Computed values

zinc-blende BrCu (at p = 1 GPa) was studied in B3LYP, where its computed band gap equals 1.91 eV. In experiments on BrCu (F-43m) at ambient pressure, the band gap is 3.08 eV (direct).
Within DFT (PBEsol), alpha-N₂SZr₂ (at p = 8 GPa) is found to have a lowest optical-branch frequency at the BZ center (negative for an imaginary mode) of 168.5 cm-1, an orientation-averaged phonon thermal conductivity at 300 K of 21.96 W/mK, a κL (⊥ c, 300 K) of 25.64 W/mK, a phonon thermal conductivity along the c-axis at 300 K of 14.61 W/mK and an average lattice thermal conductivity of the isotopically pure crystal at 300 K of 23.34 W/mK.
2H-S₂Sn (biaxial ε∥ = -2%, (0001) plane) was studied in PBE+D3 (remark: doubtful), where its direction-averaged hole mass mh (harmonic mean) equals 1.327 m_0.
AlB2-type TaB2 (P6/mmm) was studied in DFT (r2SCAN), where its D(E) averaged from about 0.2 eV below to about 0.2 eV above EF equals 0.319 states/eV per atom, its ⟨vF⟩ equals 9.081 10⁵ m/s, its intraband plasma frequency ωp (isotropic average) equals 9.349 eV, its ħω_p,ab equals 9.206 eV, its c-axis unscreened plasma energy equals 9.629 eV and its ρ0λ averaged over transport directions equals 5.726 10⁻¹⁶ Ω m².